Simulation summary

With HSE06, we obtain for a neutral Zn monovacancy in AuCaGeZn₂ (I4mm, tetragonal) (25-atom simulation cell) a density of states within about 0.4 eV of the Fermi level of 0.320 states/eV per atom.

Calculations on an As substitutional on S (site 4 of 4) in Pt₅S₄Se₃Te₃ (P1, triclinic) (sublattice concentration 1/8) with r2SCAN yield a density of states within about 0.4 eV of the Fermi level of 0.209 states/eV per atom.

With PBEsol, we obtain for CSi₄Sn (Cm, monoclinic) a density of states within about 0.4 eV of the Fermi level of 0.148 states/eV per atom.

Calculations on AlHf₃N (Cmcm, orthorhombic) with r²SCAN+D3(BJ)-ATM yield a density of states within about 0.4 eV of the Fermi level of 0.461 states/eV per atom.

Calculations on CuFePd₈Pt (Cm, monoclinic) with r2SCAN yield a density of states within about 0.4 eV of the Fermi level of 0.937 states/eV per atom, a spin polarisation near the Fermi level of -23.80 %, a largest spin moment on one atom of 3.534 μB and an energy of mixing from Fe2Pd8Pt and Cu2Pd8Pt in the C2/m structure of -7.613 meV/atom.

Calculations on a Ge substitutional on C (site 1 of 2) in C₂N₃Nb₅Ta₅ (P3m1, trigonal) (25% Ge-doped) with r²SCAN+SOC yield a density of states within about 0.4 eV of the Fermi level of 0.434 states/eV per atom.

Calculations on a Hf substitutional on U (18-fold site) in BCo₄U (P6/mmm, hexagonal) (sublattice concentration 1/6) with r2SCAN (remark: doubtful) yield a density of states within about 0.4 eV of the Fermi level of 0.933 states/eV per atom, a spin polarisation near the Fermi level of -56.40 %, a net spin moment of the cell of 10.28 μB and a largest spin moment on one atom of 2.181 μB.

Calculations on Ta4B3Sn (P63/mmc) with PBEsol yield a density of states within about 0.4 eV of the Fermi level of 0.256 states/eV per atom.

With r²SCAN+SOC, we obtain for B₃Hf₂ (Cmcm, orthorhombic) a density of states within about 0.4 eV of the Fermi level of 0.278 states/eV per atom.

Calculations on Co₃Ir₃Mo₂ (P-6m2, hexagonal) with HSE06 yield a density of states within about 0.4 eV of the Fermi level of 0.394 states/eV per atom, a spin polarisation near the Fermi level of -7.59 % and a largest spin moment on one atom of 2.019 μB.

Calculations on a neutral Rh self-interstitial in As₃Rh₆SiSr (P-6m2, hexagonal) (33-atom simulation cell) with PBEsol yield a density of states within about 0.4 eV of the Fermi level of 0.426 states/eV per atom.

With HSE06, we obtain for Fe₁₈Ge₁₇Re (P-62m, hexagonal) a density of states within about 0.4 eV of the Fermi level of 0.350 states/eV per atom, a spin polarisation near the Fermi level of -2.33 % and a largest spin moment on one atom of 2.841 μB.

With LDA, we obtain for a neutral Ni monovacancy in Hg₄Ni (Im-3m, cubic) (25-atom simulation cell) a density of states within about 0.4 eV of the Fermi level of 0.382 states/eV per atom.

Calculations on Ge substituting for Si (site 2 of 3) in Hf2WSi3C6 (P3m1) (1 in 9) with r2SCAN yield a density of states within about 0.4 eV of the Fermi level of 0.190 states/eV per atom.

With LDA, we obtain for a B substitutional on C (next to 3 Hf and 3 Ta) in C₅HfTa₂V₂ (R3m, rhombohedral) (sublattice concentration 1/20) a density of states within about 0.4 eV of the Fermi level of 0.368 states/eV per atom.

With PBEsol, we obtain for a P substitutional on Se in Bi₂Pt₃Se₂ (I2₁3, cubic) (sublattice concentration 1/8) a density of states within about 0.4 eV of the Fermi level of 0.309 states/eV per atom.

With PBEsol, we obtain for a neutral Pd monovacancy (site 4 of 4) in In₂Pd₉Sb (P4/mmm, tetragonal) (24-atom simulation cell) a density of states within about 0.4 eV of the Fermi level of 0.570 states/eV per atom.

With HISS, we obtain for a Co substitutional on Pt (3-fold site) in platinum sesquisulfide (R-3m, rhombohedral) (sublattice concentration 1/12) a density of states within about 0.4 eV of the Fermi level of 0.159 states/eV per atom.

With r²SCAN+D3(BJ), we obtain for C49 hafnium disilicide (Cmcm, orthorhombic) a density of states within about 0.4 eV of the Fermi level of 0.252 states/eV per atom.

With r²SCAN+SOC, we obtain for an Au substitutional on Pd (next to 8 Pd and 4 Pt) in Pd₃Pt₂ (I4/mmm, tetragonal) (sublattice concentration 1/15) a density of states within about 0.4 eV of the Fermi level of 1.446 states/eV per atom.

With r2SCAN, we obtain for a neutral Fe-on-Ti antisite in Ti2FeIr (P4/mmm) (32-atom cell) (remark: doubtful) a density of states within about 0.4 eV of the Fermi level of 0.552 states/eV per atom, a spin polarisation near the Fermi level of 20.91 %, a net spin moment of the cell of 9.832 μB and a largest spin moment on one atom of 3.239 μB.

Calculations on RuRhZnSn (F-43m) with PBEsol yield a density of states within about 0.4 eV of the Fermi level of 0.361 states/eV per atom.

Calculations on a neutral W-on-Ta antisite (site 1 of 2) in Ta2NbWS8 (Pmm2) (24-atom cell) with r²SCAN+D3(BJ) yield a density of states within about 0.4 eV of the Fermi level of 0.474 states/eV per atom.

With TM, we obtain for a Pd substitutional on Ag in AgAu₄Ga₂La (R-3m, rhombohedral) (sublattice concentration 1/4) a density of states within about 0.4 eV of the Fermi level of 0.387 states/eV per atom.